r2SCAN+rVV10 on r2SCAN geometries predicts that one Na atom inserted into an a-C:H network containing 36% hydrogen (charge 0, mean over cells) (remark: not checked against measurements; the glass is a bond-switching model; charge or spin leaves the guest in some cells) has a barrier to migrate 10 Å from its lowest site of 1.12 eV.
PBEsol on r2SCAN geometries gives an added Mo atom in a-Zn2SiO4 (charge +3, mean over cells) (remark: not checked against measurements; a learned potential made the glass; a saddle is unconfirmed) a barrier to migrate 10 Å from its lowest site of 3.77 eV.
r2SCAN predicts that an added Ir atom in a-Si3N4 (charge +1, mean over cells) (remark: not checked against measurements; a learned potential made the glass; the guest binds to a flaw of the glass in some cells; a lower path may be missing) has a barrier to migrate 10 Å from its lowest site of 3.97 eV.
r2SCAN+rVV10 on r2SCAN geometries gives an added Cu atom in a-Ta3N5 (charge +2, mean over cells) (remark: not checked against measurements; a learned potential made the glass; charge or spin leaves the guest in some cells) a barrier to migrate 10 Å from its lowest site of 2.09 eV.
PBEsol on r2SCAN geometries gives one excess Ir atom in methyl-terminated silicate glass (SiCOH) having 2 methyl groups per 3 Si atoms (charge +1, mean over cells) (remark: not checked against measurements; the glass is a bond-switching model; a saddle is unconfirmed; a lower path may be missing) a barrier to migrate 10 Å from its lowest site of 3.00 eV.
r2SCAN+rVV10 on r2SCAN geometries predicts that an excess Rh atom dissolved in fluorosilicate glass (SiOF) at 7% F (charge 0, mean over cells) (remark: not checked against measurements; the glass is a bond-switching model) has a barrier to migrate 10 Å from its lowest site of 0.82 eV.
r2SCAN+rVV10 on r2SCAN geometries gives Zn_i in a-SiCN:H ([H] = 21 at.%) (charge 0, mean over cells) (remark: not checked against measurements; the glass is a bond-switching model; the guest binds to a flaw of the glass in some cells; may be too low, as a lower state was found; an electronic state is unsure; a lower path may be missing) a barrier to migrate 10 Å from its lowest site of 3.14 eV.
r2SCAN+rVV10 on r2SCAN geometries gives an extra Cs atom in amorphous Si3N4 (charge +1, mean over cells) (remark: not checked against measurements; a learned potential made the glass; the guest binds to a flaw of the glass in some cells; a lower path may be missing) a barrier to migrate 10 Å from its lowest site of 8.07 eV.
HSE06 on r2SCAN geometries gives an extra Pb atom in amorphous Si3N4 (charge 0, mean over cells) (remark: not checked against measurements; a learned potential made the glass; the guest binds to a flaw of the glass in some cells; a lower path may be missing) a barrier to migrate 10 Å from its lowest site of 6.82 eV.
DD-PBE0 on r2SCAN geometries predicts that an excess Zn atom dissolved in fluorosilicate glass (SiOF) at 7% F (charge 0, mean over cells) (remark: not checked against measurements; the glass is a bond-switching model) has a barrier to migrate 10 Å from its lowest site of 1.27 eV.
PBEsol on r2SCAN geometries predicts that an added Ga atom in a-InGaZnO4 (charge +3, mean over cells) (remark: not checked against measurements; a learned potential made the glass) has a barrier to migrate 10 Å from its lowest site of 2.62 eV.
DD-PBE0 on r2SCAN geometries gives an added K atom in a-CaMgSi2O6 (charge 0, mean over cells) (remark: not checked against measurements; a learned potential made the glass; charge or spin leaves the guest in some cells; an electronic state is unsure) a barrier to migrate 10 Å from its lowest site of 2.28 eV.
HSE06 on r2SCAN geometries predicts that an added Mo atom in a-In2O3 (charge +6, mean over cells) (remark: not checked against measurements; a learned potential made the glass; a saddle is unconfirmed; a lower path may be missing) has a barrier to migrate 10 Å from its lowest site of 5.27 eV.
r2SCAN gives an added Rh atom in a-HfO2 (charge 0, mean over cells) (remark: not checked against measurements; a learned potential made the glass) a barrier to migrate 10 Å from its lowest site of 2.42 eV.
r2SCAN predicts that an extra Cu atom in amorphous SrTiO3 (charge +2, mean over cells) (remark: not checked against measurements; a learned potential made the glass) has a barrier to migrate 10 Å from its lowest site of 2.11 eV.
r2SCAN+rVV10 on r2SCAN geometries predicts that an added Cd atom in a-InGaZnO4 (charge +2, mean over cells) (remark: not checked against measurements; a learned potential made the glass; a lower path may be missing) has a barrier to migrate 10 Å from its lowest site of 2.89 eV.
PBEsol on r2SCAN geometries predicts that an extra Sr atom in amorphous Si3N4 (charge 0, mean over cells) (remark: not checked against measurements; a learned potential made the glass; the guest binds to a flaw of the glass in some cells; a lower path may be missing) has a barrier to migrate 10 Å from its lowest site of 6.03 eV.
r2SCAN+rVV10 on r2SCAN geometries predicts that an added Al atom in a-Al3O3N (charge +1, mean over cells) (remark: not checked against measurements; a learned potential made the glass; charge or spin leaves the guest in some cells; a lower path may be missing) has a barrier to migrate 10 Å from its lowest site of 3.03 eV.
HSE06 on r2SCAN geometries gives an interstitial Cu atom in a-SiO2 with an OH:Si ratio of 1:6 (charge 0, mean over cells) (remark: not checked against measurements; the glass is a bond-switching model; a lower path may be missing) a barrier to migrate 10 Å from its lowest site of 1.64 eV.
r2SCAN predicts that an extra Na atom in amorphous Al2O3 (charge +1, mean over cells) (remark: not checked against measurements; a learned potential made the glass; a lower path may be missing) has a barrier to migrate 10 Å from its lowest site of 2.84 eV.
HSE06 on r2SCAN geometries gives an added Cu atom in a-La2Hf2O7 (charge 0, mean over cells) (remark: not checked against measurements; a learned potential made the glass; charge or spin leaves the guest in some cells) a barrier to migrate 10 Å from its lowest site of 1.53 eV.
DD-PBE0 on r2SCAN geometries gives an extra Na atom in amorphous Si3N4 (charge +1, mean over cells) (remark: not checked against measurements; a learned potential made the glass; the guest binds to a flaw of the glass in some cells; a lower path may be missing) a barrier to migrate 10 Å from its lowest site of 3.27 eV.
r2SCAN gives Cu_i in a-SiCN:H ([H] = 39 at.%) (charge 0, mean over cells) (remark: not checked against measurements; the glass is a bond-switching model) a barrier to migrate 10 Å from its lowest site of 1.53 eV.
HSE06 on r2SCAN geometries gives an added Cu atom in a-Zn2SiO4 (charge +2, mean over cells) (remark: not checked against measurements; a learned potential made the glass; a lower path may be missing) a barrier to migrate 10 Å from its lowest site of 2.29 eV.